DFT results

- In5P3S3 [Pmm2]: MS1 electron band mass 0.15 m₀